[RPBE//r2SCAN+rVV10] fluorinated α-Al2O3(0001), with 15.3 F per nm², reaction Al(NMe2)* + F* + HNMe2(g) → Al(NMe2)2* + HF(g) at a top Al atom (originally bonded to 3 O and 3 F), 1.37 nm² cell (remark: not checked against measurements; a state may be metastable): reaction energy of the ligand's uptake = 1.95 eV
[rev-vdW-DF2//r2SCAN+rVV10] uncovered amorphous HfO₂ surface, reaction Hf(OCH3)3* + CH3OH(g) → Hf(OCH3)4* + H* (on O) at a top Hf atom (originally bonded to 5 O), 1.19 nm² supercell (remark: not checked against measurements; a state may be metastable; one patch of a glass that a learned potential made): reaction energy of the ligand's uptake = -0.53 eV
[ωB97M-V//r2SCAN+rVV10] fluorinated m-ZrO₂(1̄11) with 18.0 F/nm², reaction Zr(NH3)* + NH3(g) → Zr(NH3)2* at a top Zr atom (originally bonded to already come out onto the surface, 6.4 Å from its site, and has 6 F), rebuilt surface geometry, in-plane cell area 1.33 nm² (remark: not checked against measurements; includes a rearrangement of the surface; the surface has many rebuilt forms, and lower ones may exist; the surface is metastable, as it has a lower form): reaction energy of the ligand's uptake = -1.50 eV
[r2SCAN+rVV10] α-AlF₃(011̄2) (CN = 5 site), reaction Al(CH3)* + F* + CH4(g) → Al(CH3)2* + HF(g) at a top Al atom (originally bonded to 5 F), 1.92 nm² supercell (remark: not checked against measurements; a state may be metastable): reaction energy of the ligand's uptake = 3.27 eV
[ωB97M-V//r2SCAN+rVV10] amorphous-phase GaF₃, reaction Ga(CH3)2* + F* + Al(CH3)3(g) → Ga(CH3)3* + AlF(CH3)2(g) at a top Ga atom (originally bonded to 5 F), 1.39 nm² supercell (remark: not checked against measurements; a state may be metastable; one site of one small amorphous model): reaction energy of the ligand's uptake = -0.56 eV
[r2SCAN+rVV10] bare beta-Ga₂O₃(010), reaction GaCl3* + TMEDA(g) → GaCl3(TMEDA)* (TMEDA = tetramethylethylenediamine) at a top Ga atom (originally bonded to 3 O), 1.37 nm² supercell (remark: not checked against measurements; a state may be metastable; the surface is metastable, as it has a lower form): reaction energy of the ligand's uptake = -0.91 eV
[RPBE//r2SCAN+rVV10] ScF3(100) at its fivefold site, reaction Sc* + F* + H(Me2amd)(g) → Sc(Me2amd)* + HF(g) (Me2amd = N,N'-dimethylacetamidinate) at a top Sc atom (originally bonded to 5 F), 1.62 nm² cell (remark: not checked against measurements): reaction energy of the ligand's uptake = 0.69 eV
[RPBE//r2SCAN+rVV10] ZnF2(110), reaction Zn(CH3)* + F* + CH4(g) → Zn(CH3)2* + HF(g) at a top Zn atom (originally bonded to 5 F), 1.65 nm² cell (remark: not checked against measurements; a state may be metastable): reaction energy of the ligand's uptake = 2.60 eV
[HSE06-D3(BJ)//r2SCAN+rVV10] fluorinated bixbyite In2O3(111), with 3.4 F per nm², reaction In* + F* + Hacac(g) → In(acac)* + HF(g) at a top In atom (originally bonded to 3 O and 3 F), 1.78 nm² cell (remark: not checked against measurements; a state may be metastable): reaction energy of the ligand's uptake = -0.42 eV
[HSE06-D3(BJ)//r2SCAN+rVV10] amorphous-phase HfF₄, reaction Hf(C2H5)* + F* + C2H6(g) → Hf(C2H5)2* + HF(g) at a top Hf atom (originally bonded to 6 F), 1.39 nm² supercell (remark: not checked against measurements; one site of one small amorphous model): reaction energy of the ligand's uptake = 2.26 eV
[RPBE//r2SCAN+rVV10] fluorinated hexagonal wurtzite (P6_3mc) ZnO(101̄0) with 11.9 F/nm², reaction Zn* + en(g) → Zn(en)* (en = ethylenediamine) at a top Zn atom (originally bonded to 4 F and 1 O), 1.34 nm² supercell (remark: not checked against measurements; the surface is metastable, as it has a lower form): reaction energy of the ligand's uptake = -0.28 eV
[rev-vdW-DF2//r2SCAN+rVV10] CoCl₂(101̄4) with a single CoCl₂ unit added, reaction Co* + TMEDA(g) → Co(TMEDA)* (TMEDA = tetramethylethylenediamine) at the added Co atom (originally bonded to 4 Cl), 1.49 nm² supercell (remark: not checked against measurements): reaction energy of the ligand's uptake = -2.35 eV
[RPBE//r2SCAN+rVV10] (100) surface of HfF₄, reaction HfBr* + F* + HBr(g) → HfBr2* + HF(g) at a top Hf atom (originally bonded to 6 F), 1.52 nm² supercell (remark: not checked against measurements; a state may be metastable): reaction energy of the ligand's uptake = 0.76 eV
[ωB97M-V//r2SCAN+rVV10] (1̄11) crystal plane of beta-phase ZrF₄, as a surface, reaction ZrBr* + F* + SiBr4(g) → ZrBr2* + SiFBr3(g) at a top Zr atom (originally bonded to 6 F), 1.80 nm² supercell (remark: not checked against measurements; a state may be metastable): reaction energy of the ligand's uptake = 0.07 eV
[ωB97M-V//r2SCAN+rVV10] (111) surface of CaF₂, reaction Ca* + F* + HBr(g) → CaBr* + HF(g) at a top Ca atom (originally bonded to 7 F), 1.52 nm² supercell (remark: not checked against measurements): reaction energy of the ligand's uptake = -0.28 eV
[rev-vdW-DF2//r2SCAN+rVV10] fluorinated rutile SnO₂(110) (9.3 F/nm²), reaction Sn(acac)* + F* + Hacac(g) → Sn(acac)2* + HF(g) at a top Sn atom (originally bonded to 5 O and 1 F), 1.29 nm² supercell (remark: not checked against measurements; a state may be metastable; sensitive to the slab's thickness): reaction energy of the ligand's uptake = 1.08 eV